Calculated properties

CsHF (C2/m); r2SCAN meta-GGA; lowest optical phonon frequency at Γ (imaginary shown as negative) 34.36 cm^-1; direction-averaged optical dielectric constant 2.060; isotropically averaged refractive index n(λ → ∞) 1.435
CsYRuH6 (F-43m); DFT (PBEsol); lowest optical phonon frequency at Γ (imaginary shown as negative) -104.3 cm^-1; direction-averaged optical dielectric constant 5.900; isotropically averaged refractive index n(λ → ∞) 2.429; n_e − n_o 0.000